Compound; System; Theory; Remark; Core-level C 1s binding-energy shift (relative to C bonded to 3 H and Sn in gaseous SnMe(NMe2)3) [eV]
OH-terminated α-cristobalite SiO2(101) bearing 4.9 single Si–OH groups per square nanometer; "C atom (in C5H15N2O3Sn; bonded to 3 H and O) of the adsorbed product of the step O-SnMe(NMe2)2* + O3 → O-Sn(NMe2)2(OOOMe)* (earlier: SnMe(NMe2)3 binds at O-H and loses NMe2 as HNMe2), surface concentration Γ = 0.61 nm⁻²"; PBEsol ΔSCF on r2SCAN+rVV10 geometries; "not checked against measurements; the product may have lower forms"; 1.86